DFT results

At the PBEsol level, 15R-ZnS [R3m] shows a lattice constant a of 3.787 Å, a lattice constant c of 46.48 Å, a density of 4.205 g/cm³, a mean distance to the nearest neighbour of 2.320 Å and a shortest distance between two atoms of 2.319 Å. When it is measured, a = 3.82, c = 46.8 Å (15R, hexagonal axes). When ZnS (phase not stated) is measured, the density is 4.08 g/cm³.
According to r2SCAN, trigonal MgCdSSe [P3m1] has a lattice constant a of 4.176 Å and a lattice constant c of 6.816 Å.
At the PBE level, a substitutional indium impurity in hcp Ag [P63/mmc] (2.78% In) shows a lattice constant a of 2.937 Å, a lattice constant c of 4.820 Å, a mean distance from the doped site to its 12 nearest neighbours of 2.963 Å and a change in volume per atom of 0.559 %.
At the PBE+D3(BJ) level, rhombohedral InGaSSe [R3m] shows a lattice constant a of 3.819 Å, a lattice constant c of 23.94 Å, a density of 4.870 g/cm³, a mean distance to the nearest neighbour of 2.507 Å and a mean spacing of the layers of 7.979 Å.
At the PBE+D3(BJ) level, monoclinic Pt2S2SeTe [Pm] shows a lattice constant a of 4.728 Å, a lattice constant b of 3.754 Å and a lattice constant c of 6.505 Å.
At the PBEsol level, zinc replacing aluminum in monoclinic MoAlB (molybdenum aluminum boride) [C2/c] (1 in 10) shows a lattice constant a of 3.184 Å, a lattice constant b of 13.99 Å, a lattice constant c of 3.087 Å, a mean distance from the doped site to its nearest neighbour of 2.316 Å and a change in volume per atom of -0.217 %.
At the PBE+D3(BJ) level, InGa2Se3 [P3m1] shows a lattice constant a of 3.859 Å and a lattice constant c of 24.17 Å.
According to PBE+D3(BJ), monoclinic SbNbS4 [P2/m] has a lattice constant a of 5.559 Å, a lattice constant b of 3.554 Å, a lattice constant c of 6.506 Å, a density of 4.433 g/cm³, a mean distance to the nearest neighbour of 2.493 Å and a β of the conventional cell of 91.89 °.